{"compound": "GaAl7N8", "space_group": "Cm", "method": "the study of doping limits (r2SCAN, against HSE06's band edges)", "n-type doping limit below the conduction-band bottom [eV]": 0.12, "p-type doping limit above the valence-band top [eV]": 0.27, "higher doping limit [eV]": 0.27}
{"compound": "hexagonal LiSrP", "space_group": "P63/mmc, #194", "method": "the study of doping limits (r2SCAN, against HSE06's band edges)", "n-type doping limit below the conduction-band bottom [eV]": 0.04, "p-type doping limit above the valence-band top [eV]": -0.43, "lower doping limit [eV]": -0.43}
{"compound": "BiAsO4", "space_group": "I41/a", "method": "the study of doping limits (r2SCAN, against HSE06's band edges)", "n-type doping limit below the conduction-band bottom [eV]": 1.00, "p-type doping limit above the valence-band top [eV]": 1.26}
{"compound": "SrBe2N2", "space_group": "I4/mcm", "method": "the study of doping limits (r2SCAN, against HSE06's band edges)", "n-type doping limit below the conduction-band bottom [eV]": -0.926, "p-type doping limit above the valence-band top [eV]": 0.41}
{"compound": "defect chalcopyrite cadmium aluminum sulfide", "space_group": "I-4, #82", "method": "the study of doping limits (r2SCAN, against HSE06's band edges)", "n-type doping limit below the conduction-band bottom [eV]": 0.28, "p-type doping limit above the valence-band top [eV]": 1.16, "higher doping limit [eV]": 1.16}
{"compound": "tetragonal Zn4O3S", "space_group": "I-42m, #121", "method": "the study of doping limits (r2SCAN, against HSE06's band edges)", "n-type doping limit below the conduction-band bottom [eV]": -1.49, "p-type doping limit above the valence-band top [eV]": 0.71}
{"compound": "tetragonal MgCd2ZnTe4", "space_group": "I-4, #82", "method": "the study of doping limits (r2SCAN+rVV10, against HSE06's band edges)", "n-type doping limit below the conduction-band bottom [eV]": 0.11, "p-type doping limit above the valence-band top [eV]": -0.04, "lower doping limit [eV]": -0.04}
{"compound": "α-BaZn2P2", "method": "the study of doping limits (r2SCAN+rVV10, against HSE06's band edges)", "n-type doping limit below the conduction-band bottom [eV]": -0.18, "p-type doping limit above the valence-band top [eV]": -0.72}
{"compound": "triclinic BaGa2SiSe6", "space_group": "P1, #1", "method": "the study of doping limits (r2SCAN, against HSE06's band edges)", "n-type doping limit below the conduction-band bottom [eV]": 1.143, "p-type doping limit above the valence-band top [eV]": 0.84}
{"compound": "cubic CdIn2S4 (cadmium thioindate)", "space_group": "Fd-3m, #227", "method": "the study of doping limits (r2SCAN+rVV10, against HSE06's band edges)", "n-type doping limit below the conduction-band bottom [eV]": -0.369, "p-type doping limit above the valence-band top [eV]": 1.08}
{"compound": "tetragonal TiSnO4", "space_group": "P-421m, #113", "method": "the study of doping limits (r2SCAN, against HSE06's band edges)", "n-type doping limit below the conduction-band bottom [eV]": -0.12, "p-type doping limit above the valence-band top [eV]": 1.34}
{"compound": "trigonal PbBi4Te7", "space_group": "P-3m1, #164", "method": "the study of doping limits (r2SCAN+rVV10, against HSE06's band edges)", "n-type doping limit below the conduction-band bottom [eV]": 0.168, "p-type doping limit above the valence-band top [eV]": 0.19}
{"compound": "orthorhombic ZrSn2S4", "space_group": "Pbam, #55", "method": "the study of doping limits (r2SCAN+rVV10, against HSE06's band edges)", "n-type doping limit below the conduction-band bottom [eV]": 0.287}
{"compound": "tetragonal Al2GeSe", "space_group": "I-42d, #122", "method": "the study of doping limits (r2SCAN, against HSE06's band edges)", "n-type doping limit below the conduction-band bottom [eV]": 0.29, "p-type doping limit above the valence-band top [eV]": 0.37, "lower doping limit [eV]": 0.29}
{"compound": "monoclinic Ag2In2GeS6", "space_group": "Cc, #9", "method": "the study of doping limits (r2SCAN, against HSE06's band edges)", "n-type doping limit below the conduction-band bottom [eV]": 0.18, "p-type doping limit above the valence-band top [eV]": 0.70, "higher doping limit [eV]": 0.70}
{"compound": "tetragonal NaInTe2", "space_group": "I-42d, #122", "method": "the study of doping limits (r2SCAN, against HSE06's band edges)", "n-type doping limit below the conduction-band bottom [eV]": 0.32}
{"compound": "orthorhombic Ag2CdGeS4", "space_group": "Pmn21, #31", "method": "the study of doping limits (r2SCAN+rVV10, against HSE06's band edges)", "n-type doping limit below the conduction-band bottom [eV]": 0.46, "p-type doping limit above the valence-band top [eV]": 0.27}
{"compound": "tetragonal Pb4SnTe5", "space_group": "I4/mmm, #139", "method": "the study of doping limits (r2SCAN+rVV10, against HSE06's band edges)", "n-type doping limit below the conduction-band bottom [eV]": 0.28}
{"compound": "monoclinic Cd2Si2As3P", "space_group": "C2, #5", "method": "the study of doping limits (r2SCAN, against HSE06's band edges)", "n-type doping limit below the conduction-band bottom [eV]": 0.16, "p-type doping limit above the valence-band top [eV]": -0.26, "higher doping limit [eV]": 0.16}
{"compound": "monoclinic KPrMo2O8", "space_group": "C2/c, #15", "method": "the study of doping limits (r2SCAN, against HSE06's band edges)", "n-type doping limit below the conduction-band bottom [eV]": 0.16}
{"compound": "Li2ZnGeTe4", "space_group": "I-4", "method": "the study of doping limits (r2SCAN, against HSE06's band edges)", "n-type doping limit below the conduction-band bottom [eV]": 0.50, "p-type doping limit above the valence-band top [eV]": 0.48, "lower doping limit [eV]": 0.48}
{"compound": "rhombohedral Co2Sn3Te3", "space_group": "R-3, #148", "method": "the study of doping limits (r2SCAN, against HSE06's band edges)", "n-type doping limit below the conduction-band bottom [eV]": -0.058, "p-type doping limit above the valence-band top [eV]": -0.30}
{"compound": "wurtsalt ZnZrN2", "space_group": "P3m1, #156", "method": "the study of doping limits (r2SCAN, against HSE06's band edges)", "n-type doping limit below the conduction-band bottom [eV]": 1.006, "p-type doping limit above the valence-band top [eV]": 1.18}
{"compound": "rhombohedral MgInPSe", "space_group": "R3m, #160", "method": "the study of doping limits (r2SCAN+rVV10, against HSE06's band edges)", "n-type doping limit below the conduction-band bottom [eV]": -0.33, "p-type doping limit above the valence-band top [eV]": 0.34}